First-principles data

Cu2Al3 in P-3m1 by LDA -> DOS near E_F (about ±0.4 eV) 0.265 states/eV per atom
Al12Mn in Im-3, Tl incorporated on the Al sublattice, x_Tl = 8.33% by BLYP -> DOS near E_F (about ±0.4 eV) 0.384 states/eV per atom